Calculated properties

Crystal, System, Method, Result
hcp magnesium metal, "neutral H at an interstitial site, 36-atom cell", LDA, average DOS within approximately ±0.4 eV of the Fermi level 0.333 states/eV per atom
Ca-Pd-In compound Ca2Pd2In3, "(110)-oriented film, about 8 Å thick (on the ordered crystal's own axes), with Li for the outermost Ca", BEEF-vdW, average DOS within approximately ±0.2 eV of the Fermi level 0.516 states/eV per atom